{"formula": "gas-phase dissociation AuCl(PMe3) → Au(PMe3) + Cl", "xc": "B2GP-PLYP-D3(BJ)//ωB97X-D3(BJ)", "remark": "not checked against measurements", "D_0 [eV]": 4.66}
{"formula": "gas-phase dissociation InMe2(nPr) → InMe2 + nPr", "xc": "CCSD(T)//ωB97X-D3(BJ)", "remark": "not checked against measurements", "D_0 [eV]": 2.58}
{"formula": "vapor-phase elimination of atomic F from MoFCl₄ to give MoCl₄", "xc": "CCSD(T)//ωB97X-D3(BJ)", "remark": "not checked against measurements; some of this molecule's thresholds have a large triples correction", "D_0 [eV]": 3.32}
{"formula": "gas-phase dissociation AlBr3(thf) → AlBr2(thf) + Br", "case": "thf: tetrahydrofuran", "xc": "PBE0-D3(BJ)//ωB97X-D3(BJ)", "remark": "not checked against measurements", "D_0 [eV]": 4.48}
{"formula": "gas-phase dissociation Si(OH)2(OEt) → Si(OH)2 + OEt", "xc": "PBE0-D3(BJ)//ωB97X-D3(BJ)", "remark": "not checked against measurements; a structure keeps a stray imaginary mode", "D_0 [eV]": 2.79}
{"formula": "the gas-phase dissociation SnH2I → SnH2 + I", "xc": "ωB97M-V//ωB97X-D3(BJ)", "remark": "not checked against measurements", "D_0 [eV]": 1.64}
{"formula": "gas-phase dissociation NiH(dmap) → NiH + dmap", "case": "dmap: 1-dimethylamino-2-propoxo", "xc": "B2GP-PLYP-D3(BJ)//ωB97X-D3(BJ)", "remark": "not checked against measurements; spin-contaminated", "D_0 [eV]": 4.23}
{"formula": "vapor-phase elimination of atomic Cl from MoCl₂(NH₂) to give MoCl(NH₂)", "xc": "ωB97M-V//ωB97X-D3(BJ)", "remark": "not checked against measurements", "D_0 [eV]": 4.21}
{"formula": "the gas-phase dissociation P(OEt)3 → P(OEt)2 + OEt", "xc": "B2GP-PLYP-D3(BJ)//ωB97X-D3(BJ)", "remark": "not checked against measurements; a structure keeps a stray imaginary mode", "D_0 [eV]": 3.90}
{"formula": "gas-phase dissociation Al(nPr)Cl2 → Al(nPr)Cl + Cl", "xc": "r²SCAN-D4//ωB97X-D3(BJ)", "remark": "not checked against measurements", "D_0 [eV]": 5.01}
{"formula": "vapor-phase elimination of atomic Br from GaHBr to give GaH", "xc": "ωB97M-V//ωB97X-D3(BJ)", "remark": "not checked against measurements", "D_0 [eV]": 2.23}
{"formula": "vapor-phase elimination of atomic Br from NClBr₂ to give NClBr", "xc": "r²SCAN-D4//ωB97X-D3(BJ)", "remark": "not checked against measurements", "D_0 [eV]": 0.96}